HSE06 gives CeGdGa2I2 [P3m1] a computed least direct gap of 0.42 eV.